First-principles data

InGaS₃ (Cmc2₁, No. 36), uniaxial strain ∥ [001]: +0.5% by rev-vdW-DF2 => average electron effective mass 0.19 m0
Rb₂LaSbTe₃S (Pm, No. 6) by r²SCAN (remark: doubtful) => average electron effective mass 0.33 m0